Simulation summary

antipolar orthorhombic (Pbca) HfO2 with Si on 6.25% of the cation sites, with the dopants filling adjacent cation planes in turn, normal to the polar phase's b axis, stress-free, Hf30Si2O64 cell; DFT (PBEsol) (remark: not checked against measurements); total energy relative to the ferroelectric orthorhombic phase (Pca21) 12.5 meV per formula unit
monoclinic ZrO2, space group P21/c, doped with samarium (12.5% of cation sites) and containing 3.12% compensating oxygen vacancies, stress-free, one quasi-random Zr28Sm4O62 cell; r2SCAN+rVV10 (remark: not checked against measurements; a more distorted form of the stress-free polar phase is lower); total energy relative to the ferroelectric orthorhombic phase (Pca21) -21.8 meV per formula unit
antipolar orthorhombic (Pbca) Hf0.5Zr0.5O2 with Gd on 3.12% of the cation sites, Ga on 3.12% of the cation sites and compensating vacancies on 1.56% of the O sites, stress-free, one quasi-random Hf15Zr15GdGaO63 cell; r2SCAN+rVV10 (remark: not checked against measurements); total energy relative to the ferroelectric orthorhombic phase (Pca21) -14.9 meV per formula unit
antipolar orthorhombic ZrO2 (space group Pbca) in which lanthanum and titanium substitute for 6.25% and 3.12% of the cations, respectively, and 1.56% of the oxygen sites are left empty to compensate, stress-free, one quasi-random Zr29La2TiO63 cell; r2SCAN meta-GGA (remark: not checked against measurements); total energy relative to the ferroelectric orthorhombic phase (Pca21) -5.2 meV per formula unit
C-substituted ZrO2 (monoclinic, P21/c) with a C cation fraction of 6.25%, stress-free, one quasi-random Zr30C2O64 cell; DFT-LDA (remark: not checked against measurements); total energy relative to the ferroelectric orthorhombic phase (Pca21) -40.5 meV per formula unit
tetragonal (P42/nmc) ZrO2 with Cr on 12.5% of the cation sites and compensating vacancies on 3.12% of the O sites, stress-free, one quasi-random Zr28Cr4O62 cell; r2SCAN+rVV10 (remark: this method missed its lab check; the tetragonal cell is distorted, and is tetragonal only on average); total energy relative to the ferroelectric orthorhombic phase (Pca21) -21.3 meV per formula unit
Lu+Ta co-substituted ZrO2 with the tetragonal P42/nmc structure (cation-site fractions: 3.12% Lu, 3.12% Ta), stress-free, one quasi-random Zr30LuTaO64 cell; r2SCAN meta-GGA (remark: the same calculation in r2SCAN+rVV10 missed its lab check); total energy relative to the ferroelectric orthorhombic phase (Pca21) 29.8 meV per formula unit
monoclinic HfO2, space group P21/c, doped with lutetium (12.5% of cation sites) and containing 3.12% compensating oxygen vacancies, stress-free, one quasi-random Hf28Lu4O62 cell; DFT-LDA (remark: not checked against measurements); total energy relative to the ferroelectric orthorhombic phase (Pca21) -30.2 meV per formula unit
tetragonal (P42/nmc) ZrO2 doped with Y on 6.25% of the cation sites, with compensating vacancies on 1.56% and uncompensated vacancies on 3.12% of the O sites, stress-free, one quasi-random Zr30Y2O61 cell; DFT (PBEsol) (remark: the same calculation in r2SCAN+rVV10 missed its lab check); total energy relative to the ferroelectric orthorhombic phase (Pca21) -13.9 meV per formula unit
yttrium–silicon co-doped tetragonal HfO2 (P42/nmc), on 12.5% and 6.25% of cation sites respectively, with 3.12% of O sites vacant as compensation, stress-free, one quasi-random Hf26Y4Si2O62 cell; DFT (PBEsol) (remark: the same calculation in r2SCAN+rVV10 missed its lab check; the polar phase is strongly distorted); total energy relative to the ferroelectric orthorhombic phase (Pca21) -53.2 meV per formula unit
monoclinic (P21/c) HfO2 with Al on 6.25% of the cation sites and compensating vacancies on 1.56% of the O sites, with the dopants filling adjacent cation planes in turn, normal to the polar phase's b axis, stress-free, Hf30Al2O63 cell; r2SCAN+rVV10 (remark: not checked against measurements); total energy relative to the ferroelectric orthorhombic phase (Pca21) -43.6 meV per formula unit
monoclinic (P21/c) Hf0.5Zr0.5O2 with Y on 6.25% of the cation sites, Ga on 6.25% of the cation sites and compensating vacancies on 3.12% of the O sites, stress-free, one quasi-random Hf14Zr14Y2Ga2O62 cell; DFT-LDA (remark: not checked against measurements); total energy relative to the ferroelectric orthorhombic phase (Pca21) -25.5 meV per formula unit